crystal & space group & case & functional & remark & result \\
\hline
LaNiPtSn2 & P4/nmm & - & TM & - & E$_{form}$ -0.80 eV/atom \\
GeSi$_{13}$ & Cm & uniaxial strain ∥ [010]: +0.8% & Tersoff (force field) & - & mean atomic volume 20.3 Å^3/atom \\
Co4AgRu5 & P4/mmm & on the lattice of Co4AgAl5 & HSE06 & - & magnetic moment per atom 1.88 μB per atom \\
Ni$_6$ZnZr & P-6m2 & - & SevenNet-l3i5 (machine-learned potential) & - & shear modulus (VRH average) 52.15 GPa; polycrystalline Young's modulus (Hill) 143.0 GPa; elastic stiffness constant C$_{11}$ 249.8 GPa; elastic stiffness constant C$_{12}$ 158.0 GPa; elastic stiffness constant C$_{13}$ 138.9 GPa; elastic stiffness constant C$_{33}$ 292.9 GPa \\
WMoSSe3 & Pm & +1.6% uniaxial strain along [010] & GW (G₀W₀@PBE) & - & theoretical E$_g$ (direct) 1.620 eV \\
C$_3$V$_2$Zr$_2$ & C2/m & - & N12 & - & electronic DOS in a window of about ±0.2 eV centered on the Fermi energy 0.426 states/eV per atom \\
Pt3Cu4 & R3m & - & EAM (force field) & - & elastic stiffness constant C$_{44}$ 42.23 GPa; ν (Hill average) 0.372; longitudinal sound velocity v$_l$ (polycrystalline) 3.857 km s⁻¹; aggregate shear-wave velocity V$_S$ 1.742 km s⁻¹; θ$_D$ from elastic constants 248.7 K \\
C$_4$H$_5$BrClN$_3$ & P-1 & at 1.5 gigapascals & r2SCAN+rVV10 & doubtful & conduction-band effective mass 3.91 m0 \\
NiO & Fm-3m & -0.8% biaxial strain in the (001) plane & r2SCAN & not the ground state & magnetic moment per atom 1.00 μB per atom \\
Fe$_2$Hf$_4$IrRh & P4/mmm & - & PBEsol+DMFT & - & largest paramagnetic-state d-shell local moment at long times 0.865 μ_B; largest instantaneous d-shell magnetic moment 1.844 μ_B; quasiparticle mass renormalization 1.873 \\
MgS$_2$Zn & Pmc2$_1$ & - & HSE06 & - & conduction-band effective mass 0.23 m0 \\
N$_6$ScTi$_5$ & C2/m & at 8 gigapascals & r2SCAN & - & mean atomic volume 9.5 Å^3/atom \\